First-principles data

[DFT (r2SCAN)] Ru substituting for Co at the coincidence interface of Si-terminated CoSi2(111) with Ta-terminated WC-type TaN(0001), most stable site, one solute atom per 0.86 nm², matched at 7:12 surface cells, rotated by 10.9°, TaN strained by -2.2% and -2.2% (remark: an idealized interface, with no sites tried inside the TaN): distance between the ruthenium solute and its closest silicon neighbor = 2.32 angstrom, distance between the ruthenium solute and its closest tantalum neighbor = 2.75 angstrom, Ru solute charge from Bader analysis = -1.28 e, Ru solute Voronoi volume = 13.6 Å³
[DFT (r2SCAN)] Ru on the Ni sublattice at the Σ5 (310)[001] symmetric tilt GB of NiSi2 with the fluorite structure, site of lowest segregation energy, one solute atom per 0.92 nm²: distance between the ruthenium solute and its closest silicon neighbor = 2.33 angstrom, distance between the ruthenium solute and its closest nickel neighbor = 2.95 angstrom, Ru solute charge from Bader analysis = -1.07 e, Ru solute Voronoi volume = 13.6 Å³